Compound	Symmetry	System	Method	Remark	Principal value of A(¹⁹F) with the smallest magnitude [MHz]	¹⁹F hyperfine A-tensor eigenvalue with the second-largest absolute value [MHz]	Largest-magnitude ¹⁹F HFC tensor principal component [MHz]	Core spin-polarization component of the ¹⁹F isotropic HFCC [MHz]
monoclinic ZrO2	P21/c	F on O's site next to Nb on Zr's site, charge +1, spin 1/2, on the O site with 3 Zr at a mean 2.09 Å, about C1 symmetry, nucleus: F with 2 Zr at 2.15 to 2.28 Å and 1 Nb at 2.23 Å, part of the defect, 2.23 Å from the atom with the most spin	DFT-HSE06	in a test radical the isotropic part was over 25% off the all-electron value	-15.5	-18.8	49.7	-10.1
alpha-Al2O3	R-3c, no. 167	F–Zn complex (FO–ZnAl), charge -1, spin 1/2, about C1 symmetry, nucleus: F with 2 Al at 1.75 to 2.10 Å and 1 Zn at 2.06 Å, part of the defect, 2.06 Å from the atom with the most spin	DFT-HSE06	this charge is never the stable one; in a test radical the isotropic part was over 25% off the all-electron value	1761	1769	2229	-64.8
anatase TiO2	I41/amd, no. 141	Al–F complex (AlTi–FO), charge +1, spin 1/2, about C1 symmetry, nucleus: F with 1 Al at 1.90 Å and 2 Ti at 2.12 to 2.29 Å, part of the defect, 2.6 Å from the atom with the most spin	DFT-HSE06	a lower, rearranged state exists; in a test radical the isotropic part was over 25% off the all-electron value	2.61	2.91	72.1	-14.0
Si2N2O	Cmc21, no. 36	F–F complex (FO–FO), charge -1, spin 1/2, about Cs symmetry, nucleus: F with 2 Si at 1.91 to 1.92 Å, part of the defect, 1.91 Å from the atom with the most spin	DFT-HSE06	this charge is never the stable one; in a test radical the isotropic part was over 25% off the all-electron value	323	323	757	-93.4
HfO2	Pca21, no. 29	F–Ti complex (FO–TiHf), charge +2, spin 1/2, on the O site with 3 Hf at a mean 2.10 Å, about C1 symmetry, nucleus: F with 2 Hf at 2.10 to 2.22 Å and 1 Ti at 2.47 Å, part of the defect, 2.77 Å from the atom with the most spin	DFT-HSE06	the electron may be partly the host's own; in a test radical the isotropic part was over 25% off the all-electron value	-6.40	-10.0	-11.3	0.66
HfSiO4	I41/amd, no. 141	F–Ti complex (FO–TiHf), charge 0, spin 1/2, about Cs symmetry, nucleus: F with 1 Si at 1.65 Å and 1 Hf at 2.23 Å, part of the defect, 2.77 Å from the atom with the most spin	DFT-HSE06	in a test radical the isotropic part was over 25% off the all-electron value	81.1	81.2	125	-6.41